zinc-blende AlAs (F-43m), Te on As's site next to a vacancy of As, charge 0, atom: As with 4 Al at 2.44 to 2.46 Å, 4.1 Å from the defect
functional: PBEsol ΔSCF on r2SCAN geometries
remark: such values missed their lab check; one k-point can split like atoms by about 0.3 eV
core-level As 3d binding-energy shift (relative to the perfect crystal): -0.18 eV

zinc blende GaN with Be on 12.5% of the cation sites and Hf on 12.5% of the cation sites, stress-free, one quasi-random Ga36Be6Hf6N48 cell
functional: r2SCAN
remark: not checked against measurements
energy relative to the wurtzite phase: 5.6 meV per formula unit

clean Re(0001), ordered monolayer of the carboxylic acid C19H38O2 (R-COOH → RCOO* + ½ H2, R = octadecyl), 3.81 × 10¹⁴ molecules/cm², 1 per cell
functional: BEEF-vdW on rev-vdW-DF2 geometries
remark: this kind of calculation missed its lab check; such changes were mostly too negative
change in work function on coating: -1.60 eV

gas-phase reaction Zr(N(CH3)2)4 + SiH3NHSiH3 → Zr(N(SiH3)2)(N(CH3)2)3 + HN(CH3)2, second reactant: a molecular model of an imide bridge; surface modeled: silicon nitride
functional: ωB97M-V//ωB97X-D3(BJ)
remark: not checked against measurements
Gibbs energy of reaction at 200 °C and 1 bar: -28.2 kJ/mol
Gibbs energy of reaction at 300 °C and 1 bar: -27.9 kJ/mol
Gibbs energy of reaction at 400 °C and 1 bar: -27.7 kJ/mol